Formula & Space group & Case & Functional & Result \\
\hline
NaCaCoH6 & F-43m & - & PBEsol+DMFT & largest paramagnetic-state d-shell local moment at long times 0.000 μ_B; maximum instantaneous local moment of a d shell 1.161 μ_B \\
VMoW$_{2}$Te$_{8}$ & Imm2 & neutral Te$_{i}$ defect, 24-atom supercell & PBEsol+DMFT & largest paramagnetic-state d-shell local moment at long times 0.607 μ_B; maximum instantaneous local moment of a d shell 2.037 μ_B \\
BaLaNiBiO6 & Cm & Mo substituting for Bi, 1 in 4 & PBEsol+DMFT & largest paramagnetic-state d-shell local moment at long times 1.785 μ_B; maximum instantaneous local moment of a d shell 1.857 μ_B \\
NiCa$_{4}$O$_{6}$ & R-3c & - & PBEsol+DMFT & largest paramagnetic-state d-shell local moment at long times 0.000 μ_B; maximum instantaneous local moment of a d shell 1.185 μ_B \\
Sn$_{2}$Ru & I4/mcm & Os$_{Ru}$ defect, 12.5% Os doping & PBEsol+DMFT & largest paramagnetic-state d-shell local moment at long times 0.129 μ_B; maximum instantaneous local moment of a d shell 1.455 μ_B \\
Nb$_{3}$Ti$_{3}$C$_{2}$As$_{2}$ & Cm & - & PBEsol+DMFT & largest paramagnetic-state d-shell local moment at long times 0.087 μ_B; maximum instantaneous local moment of a d shell 1.712 μ_B; mass enhancement factor 1.118 \\
ZnNiAs & F-43m & Ag$_{Ni}$ defect, 1 in every 8 substituted & PBEsol+DMFT & largest paramagnetic-state d-shell local moment at long times 0.039 μ_B; maximum instantaneous local moment of a d shell 0.949 μ_B \\
CsRhSe2 & P-3m1 & neutral Rh interstitial, 36-atom cell & PBEsol+DMFT & largest paramagnetic-state d-shell local moment at long times 0.329 μ_B; maximum instantaneous local moment of a d shell 1.193 μ_B \\